DFT results

When Au at the In position in beta-W-type InNb3 (12.5% Au) is calculated with DFT (r2SCAN), the lattice constant a is 5.295 Å, the mean distance from the doped site to its 12 nearest neighbours is 2.942 Å and the change in volume per atom is -0.821 %.
We ran OFR2 on Li2CaMgBr6 (R3) and found that its hole mass (harmonic mean over directions) is 1.061 m_e.
We ran r2SCAN+rVV10 on a sheet of Ge2SnF8 (C2/m) (1 layer) and found that its electron effective mass is 0.70 m_e.
We ran MS0 on Sr2Ti2As2OF2 (I4/mmm) and found that its computed band gap is 0.00 eV.
When a neutral As vacancy in B2AsP (P-4m2) (32-atom cell, from the pure elements) is calculated with DFT (LDA) (remark: doubtful: it includes the strain energy of another functional's geometry), the formation energy is 5.51 eV.
When the (0 1 0) surface plane of monoclinic CdHgMg2Se4 (No. 8) (4.3 Å film) is calculated with DFT (r2SCAN), the electron affinity is 3.66 eV.
When the (1 1 0) surface plane of orthorhombic ordered In0.5Ga0.5Sb (No. 26) (15.4 Å film) is calculated with DFT (r2SCAN), the ionization potential is 4.66 eV.
We ran DFT (PBEsol) on a neutral Zr vacancy in tetragonal As2Cu2GeSiZr2 (No. 115) (32-atom cell, from the pure elements) and found that its formation energy is 4.02 eV.